DFT results

formula & space group & theory & calculated Kane energy EP of the lowest direct interband transition [eV] \\
\hline
CsNbSe2S & Cmc21 & r²SCAN+rVV10 & 0.00 \\